compound  symmetry  case  theory  remark  result
amorphous InGaZnO4 (cooled at 3 K/ps)  -  O atom (neighbours Ga at 1.84 Å (which has 4 O), Ga at 1.97 Å (5 O), In at 2.15 Å (6 O)), defect-free, quenched sample 8  r²SCAN ΔSCF  not checked against measurements; a learned potential made the glass  O 1s binding energy relative to the average for oxygen in the defect-free film -0.46 eV
layer of (001)-oriented m-HfO2 with an amorphous SiO2 underlayer  -  O atom (bonded to 1 Si at 1.64 Å and 2 Hf at 2.00 to 2.35 Å; 3.4 Å from the defect's centre; at the interface) at an O vacancy (charge 0; 0.2 Å into the monoclinic HfO2 from the interface) in a stack  HSE06 ΔSCF  atoms' shifts narrowly missed their lab check; one small model of the interface  ΔEB(O 1s) relative to the same atom in the defect-free system 0.07 eV
non-crystalline In–Ga–Zn oxide with [In]:[Ga]:[Zn] = 5:1:6  -  O atom (neighbours In at 2.14 Å (which has 5 O), In at 2.14 Å (5 O), In at 2.20 Å (5 O), Zn at 2.33 Å (4 O); 2.58 Å from the defect) at an O vacancy holding two H (charge 0; as two H on metals; the missing O was bonded to 3 In; nearest metals In at 2.0 Å, In at 2.4 Å, In at 2.5 Å, In at 2.6 Å and In at 3.1 Å)  LAK ΔSCF on r²SCAN geometries  not checked against measurements; a learned potential made the glass; includes a lasting rearrangement of the glass  O 1s binding energy relative to the average for oxygen in the defect-free film 0.03 eV
non-crystalline In–Ga–Zn oxide with [In]:[Ga]:[Zn] = 3:1:2  -  O atom (neighbours Zn at 1.86 Å (which has 4 O), Zn at 1.90 Å (4 O), In at 2.07 Å (5 O); 3.94 Å from the defect) at an O vacancy holding two H (charge 0; as two H on metals; the missing O was bonded to 1 In, 1 Ga and 2 Zn; nearest metals Zn at 1.9 Å, Ga at 1.9 Å, Zn at 2.2 Å, In at 2.8 Å and Ga at 3.4 Å)  HSE06 ΔSCF on r²SCAN geometries  not checked against measurements; a learned potential made the glass  O 1s binding energy relative to the average for oxygen in the defect-free film -0.61 eV
a-SiO2 with OH coverage of 4.1 nm⁻²  -  O atom (in Cl2HOSi; bonded to H and Si; donating an H bond to O) of the adsorbed product of the step O-SiCl3* + H2O → O-SiCl2(OH)* + HCl (earlier: SiCl4 binds at O-H and loses Cl as HCl), areal coverage of 0.69 per square nanometer  HSE06 ΔSCF on r²SCAN+rVV10 geometries  not checked against measurements; one small patch, and a learned potential made the glass; the surface is metastable, as it has a lower form; the product may have lower forms  O 1s binding energy shift relative to O bonded to 2 H in gas-phase H2O -1.60 eV
non-crystalline In–Ga–Zn oxide with [In]:[Ga]:[Zn] = 4:2:3  -  O atom (neighbours Zn at 1.99 Å (which has 4 O), In at 2.07 Å (4 O), In at 2.10 Å (6 O), Zn at 2.47 Å (4 O); 2.62 Å from the defect) at interstitial H (charge -1; as H on metal; nearest metals Zn at 1.7 Å, In at 2.0 Å, Zn at 2.4 Å, Ga at 3.2 Å and In at 3.2 Å)  HSE06 ΔSCF on r²SCAN geometries  not checked against measurements; a learned potential made the glass; usually not the lowest form at this charge; without the cell's charged background, about 0.2 eV higher per unit of positive charge  O 1s binding energy relative to the average for oxygen in the defect-free film -0.45 eV
Si(001)–SiO2 interface model 2  -  O atom (bonded to 2 Si at 1.59 to 1.62 Å with an angle of 144°; 1.7 Å from the defect's centre; 0.2 Å into the amorphous SiO2 from the interface) at a regular Si-Si bond with added Cl (charge -1; 1.1 Å into the Si from the interface) in a stack  r²SCAN ΔSCF on HSE06 geometries  atoms' shifts narrowly missed their lab check; one small model of the interface; the passivant doesn't stay bonded at the defect  O 1s BE shift (reference: mean peak position inside the amorphous SiO2, defect absent) -1.28 eV
hydroxylated α-Al2O3(0001) (15.3 bridging OH/nm²)  -  O atom (in AlHO; bonded to H and Al) of the adsorbed product of the step (O)2AlMe* + H2O → (O)2Al(OH)* + CH4 (earlier: AlMe3 monomer binds at O-H and loses Me as CH4, then the grafted group loses Me as CH4 to another O-H), areal coverage of 0.73 per square nanometer  HSE06 ΔSCF on r²SCAN+rVV10 geometries  not checked against measurements; the product may have lower forms  O 1s binding energy shift relative to O bonded to 2 H in gas-phase H2O -3.76 eV
amorphous In-Ga-Zn oxide (In:Ga:Zn = 1:3:2)  -  O atom (of a hydroxyl; neighbours Ga at 1.90 Å (which has 4 O), Zn at 2.00 Å (4 O); H at 0.975 Å; 0.97 Å from the defect) at an O vacancy holding two H (charge +2; as one H on metal and a hydroxyl; the missing O was bonded to 2 Ga and 1 Zn; nearest metals Ga at 1.9 Å, Ga at 2.0 Å, Zn at 2.9 Å, Ga at 3.3 Å and Ga at 3.3 Å)  r²SCAN ΔSCF  a learned potential made the glass; without the cell's charged background, about 0.2 eV higher per unit of positive charge  O 1s binding energy relative to the average for oxygen in the defect-free film 1.89 eV
Al2O3/In0.5Ga0.5As(001) stack (cation-terminated substrate)  -  O atom (bonded to 3 Al at 1.78 to 1.83 Å; 2.5 Å from the defect's centre; 2.5 Å into the amorphous Al2O3 from the interface) at an O vacancy (charge 0; 3.3 Å into the amorphous Al2O3 from the interface) in a stack  r²SCAN ΔSCF on HSE06 geometries  atoms' shifts narrowly missed their lab check; one small model of the interface; the alloy is an ordered stand-in  O 1s BE shift (reference: mean peak position inside the amorphous Al2O3, defect absent) 0.22 eV
amorphous Al2O3 on β-Ga2O3(-201)  -  O atom (bonded to 3 Al at 1.78 to 1.93 Å; 2.3 Å from the defect's centre; 4.6 Å into the amorphous Al2O3 from the interface) at an O vacancy (charge 0; 5.4 Å into the amorphous Al2O3 from the interface) in a stack  PBEsol ΔSCF on HSE06 geometries  atoms' shifts narrowly missed their lab check; one small model of the interface; the glass has partly ordered  ΔEB(O 1s) relative to the same atom in the defect-free system -0.49 eV; O 1s initial-state shift referenced to the same atom without the defect -0.42 eV; contribution of final-state screening to the oxygen 1s XPS shift compared with the same atom without the defect -0.07 eV
all-amorphous Al2O3-on-InGaZnO4 stack  -  O atom (bonded to 1 H at 0.98 Å, 1 Al at 1.94 Å and 1 Ga at 1.94 Å; bonded to the added H; 0.9 Å into the amorphous InGaZnO4 from the interface) at a Ga vacancy with added 2 H (charge -1; 2.0 Å into the amorphous InGaZnO4 from the interface) in a stack  HSE06 ΔSCF  atoms' shifts narrowly missed their lab check; one small model of the interface; includes a wider rearrangement of the stack; a lower structure may be missing  ΔEB(O 1s) relative to the same atom in the defect-free system 1.02 eV
wurtzite ZnO  -  copper–tin defect pair (CuZn–SnZn), charge +1, atom: O with 1 Sn at 1.95 Å, 2 Zn at 2.01 Å and 1 Cu at 2.31 Å, 2.0 Å from the defect  PBEsol ΔSCF on r²SCAN geometries  such values missed their lab check  O 1s core-level shift relative to the perfect crystal 0.81 eV
bare GaN(10-10)  -  O atom (in Cl2MoO2; bonded to Mo, and to Ga of the surface) of reacted MoO2Cl2 (split into ClMoO2 (on Ga and N) and Cl (on Ga)), coverage 1.01 per nm²  HSE06 ΔSCF on r²SCAN+rVV10 geometries  not checked against measurements; other products may be lower; less sure, as electrons probably drifted into a level that the hole pulls down  chemical shift ΔEb of the oxygen 1s binding energy relative to oxygen bonded to molybdenum in MoO2Cl2 vapour -2.24 eV
monoclinic ZrO2  P21/c  As on Zr's site, charge -1, atom: O with 3 Zr at 2.09 to 2.15 Å and 1 As at 2.64 Å, 2.6 Å from the defect  r²SCAN ΔSCF  such values missed their lab check  O 1s core-level shift relative to the same site in the perfect crystal -0.79 eV; O 1s core-level shift with respect to the site-averaged pristine bulk value -0.56 eV; O 1s initial-state CLS vs. the equivalent site in defect-free bulk -0.67 eV; ΔEB(O 1s) due to final-state effects (vs. the same site in the pristine host) -0.12 eV
all-amorphous HfO2-on-InGaZn4O7 stack  -  mean line of the regular O atoms inside the amorphous HfO2 in a stack  r²SCAN ΔSCF on HSE06 geometries  one small model of the interface; includes this model's interface dipole  O 1s binding energy shift relative to the average inside the amorphous InGaZn4O7 -0.54 eV